DFT results

When Te substituting for As (site 3 of 4) in Ga6PAs4Sb (Pmm2) (1 in 8) is calculated with r2SCAN (remark: doubtful), the substitution energy E_sub is 1.1 eV.
We ran HISS on the (001) surface of ZrNiSi2 (Cmcm) (3.8 Å film) (remark: doubtful: it includes the strain energy of another functional's geometry) and found that its specific surface energy is 1.8 J/m^2.
We ran PBEsol+DMFT on an Ag_Au center in Pd2NiAu (P4/mmm, tetragonal) (25% Ag) and found that its largest persistent d-electron local moment in the paramagnet is 0.856 Bohr magnetons and its max. instantaneous d moment is 1.065 Bohr magnetons.
We ran r2SCAN on the (110) surface of Ra2SrPtO6 (Fm-3m, cubic) (12.1 Å film) and found that its average nearest-neighbor distance ⟨dNN⟩ is 2.169 Å, its separation of the film's two opposite outermost atomic planes is 11.39 Å and its minimum nearest-neighbour distance is 1.867 Å.
We ran r²SCAN+D4 on a Br_S center (site 3 of 3) in a sheet of N2S3Cl2 (1 in 15) and found that its net spin magnetisation per cell is 1 Bohr magnetons and its maximum atom-resolved spin moment is 0.165 Bohr magnetons.
When a Mo_Nb center in Sr2AlNbO6 (Fm-3m, cubic) (1 in 4) is calculated with PBEsol, the net spin magnetisation per cell is 1 Bohr magnetons and the maximum atom-resolved spin moment is 0.531 Bohr magnetons.
We ran r²SCAN+rVV10 on Cu2MoBr6 (R-3, rhombohedral) and found that its total magnetic moment per atom is 0.2 Bohr magnetons per atom.
When ordered Ag2CuAl3.5In0.5 (Cm, monoclinic) (middle pair) is calculated with vdW-DF-C09 (remark: doubtful: it includes the strain energy of another functional's geometry), the pairwise interaction energy ΔE_int (positive = repulsive) is 0.029 eV.
We ran r2SCAN on a Nb_Ta center in TaNi6Ga (P4/mmm, tetragonal) (1 in 4) (remark: doubtful: the average over energy may be far from the value at the Fermi level itself, and can even change the other way) and found that its density of states within about 0.4 eV of the Fermi energy is 0.429 states/eV per atom.
When a (10-10) film of Rb2NaRhBr6 (about 13 Å thick (on the ordered crystal's own axes), with Cs for the outermost Rb) is calculated with r2SCAN, the EA is 3.5 eV.
When a 2D slab of ZrTeS4 (P2/m, monoclinic) (2 layers) is calculated with r²SCAN+D3(BJ) (remark: doubtful), the conduction-band effective mass is 0.44 mₑ.
When LiIrSn4 (Fmmm, orthorhombic) is calculated with r²SCAN+SOC, the density of states within about 0.4 eV of the Fermi energy is 0.204 states/eV per atom.
We ran r2SCAN on MgAu2ZnAl (P3m1, trigonal) and found that its formation energy from the elements is -0.4 eV per atom.
When a V_P^0 center (site 2 of 4) in ordered AlP0.5As0.5 (P3m1, trigonal) (64-atom cell) is calculated with LDA (remark: doubtful: the moment doesn't fit the electron count, so bands are partly filled on this k-mesh), the net spin magnetisation per cell is 0.556 Bohr magnetons and the maximum atom-resolved spin moment is 0.103 Bohr magnetons.
When the (010) surface of Pt5NiGe4 (Amm2, orthorhombic) (6.9 Å film) is calculated with r2SCAN, the work function φ is 4.9 eV.
When the (010) surface of NbCoP (Pnma, orthorhombic) (5.4 Å film) is calculated with PBEsol, the work function φ is 4.5 eV.
We ran r2SCAN on a V_W^0 center (site 1 of 3) in NbW3SSe7 (Pm, monoclinic) (24-atom cell) (remark: doubtful: the cell, or its vacuum, may be too small for this result) and found that its density of states within about 0.4 eV of the Fermi energy is 0.160 states/eV per atom.
We ran r2SCAN on As substituting for Ge (next to 4 Sn) in Si5Ge2Sn3 (Imm2) (1 in 6) and found that its cell parameter a is 4.126 Å, its lattice constant b is 4.119 Å, its length of lattice vector c is 29.17 Å, its mean distance between the dopant and its 4 nearest neighbours is 2.664 Å and its lattice volume change on a per-atom basis is 0.170 %.
We ran HSE06 on SnGe3 (Pmm2) (remark: doubtful: it includes the strain energy of another functional's geometry) and found that its formation energy from the elements is 0.1 eV per atom.
When a Ta_i^0 center in TaNbSi3C5 (P3m1, trigonal) (40-atom cell, from the pure elements) is calculated with r²SCAN+rVV10, the E_form is 4.4 eV.
When the (010) surface of V3W2Mo3 (Immm, orthorhombic) (10.9 Å film) is calculated with PET-OMAD-S (machine-learned potential), the specific surface energy is 3.0 J/m^2.
When LaAg4Sn (F-43m, cubic) is calculated with PBEsol, the bulk modulus B0 is 88 GPa.
We ran optB88-vdW on a Ni_Rh center in CsCl-type RhIn (Pm-3m, cubic) (6.25% Ni) and found that its density of states within about 0.4 eV of the Fermi energy is 0.533 states/eV per atom.
When an In_Ga center in MgPt5Ga (P4/mmm, tetragonal) (1 in 4) is calculated with HSE06, the substitution energy E_sub is 1.0 eV.
We ran HISS+SOC on the (100) surface of Sr2Ti2AsSbOF2 (I4mm, tetragonal) (4.0 Å film) (remark: doubtful: this k-mesh is coarse for a metal) and found that its EA is 3.0 eV.
We ran r2SCAN on a Zn_In center in Sc4InSe6 (P2_1/m, monoclinic) (1 in 4) (remark: doubtful: a label or description may not fit the structure that was computed) and found that its substitution energy E_sub is 0.3 eV.
When ordered RbAl0.5In0.5BiH (Pm, monoclinic) is calculated with HSE06, the calculated VBM–CBM gap is 0.7 eV.
We ran r²SCAN+D4 on the (100) surface of ThCuPO (P4/nmm, tetragonal) (5.8 Å film) and found that its work function φ is 3.4 eV.
We ran vdW-DF-cx on a neutral Ca-on-Se antisite (next to 3 Ca and 3 La) in Ca3La5Se8 (R-3m) (32-atom cell, from the pure elements) (remark: doubtful: it includes the strain energy of another functional's geometry) and found that its E_form is 6.8 eV.
We ran LDA on the (100) surface of Ag8Ge (I4/mmm, tetragonal) (8.6 Å film) and found that its density of states within about 0.2 eV of the Fermi energy is 0.275 states/eV per atom.
We ran HSE06 on BaCaZnAs2 (Cmc2_1, orthorhombic) and found that its cell parameter a is 4.353 Å, its lattice constant b is 17.31 Å, its length of lattice vector c is 7.130 Å, its theoretical density is 4.854 g/cm^3, its average nearest-neighbor distance ⟨dNN⟩ is 2.804 Å and its minimum nearest-neighbour distance is 2.568 Å.
When PtNiZn3 (C2/c) is calculated with r2SCAN, the cell parameter a is 4.444 Å, the lattice constant b is 13.72 Å, the length of lattice vector c is 4.445 Å, the theoretical density is 11.38 g/cm^3, the average nearest-neighbor distance ⟨dNN⟩ is 2.585 Å and the angle between the a and c axes of the conventional cell is 104.3 degrees.